Computed values

Crystal & Symmetry & Theory & Remark & Highest zone-center phonon [cm⁻¹] \\
\hline
HfFeNiSi2 & I-4m2 & PET-OMat-S (machine-learned potential) & without LO-TO splitting & 510 \\